Simulation summary

K2UBr6 in Fm-3m
functional: HSE06
remark: doubtful: it includes the strain energy of another functional's geometry
ΔHf: -1.8 eV/atom

MgMnAu2 in P4/mmm, rhenium substituting for manganese, sublattice concentration 1/8
functional: PBEsol
remark: doubtful
DOS within ~0.4 eV of EF: 0.481 states/eV per atom
electron spin polarization in an energy window around EF: -18.69 %
cell spin magnetic moment: 26.86 μB
max. atomic spin moment ms: 3.884 μB

Sb8TeSe2 in C2/m
functional: HSE06
calculated Eg: 0.0 eV

Pd2B in Pnnm, germanium substituting for palladium, sublattice concentration 1/16
functional: PET-MAD-S 1.6 (machine-learned potential)
ΔE_sub: 2.4 eV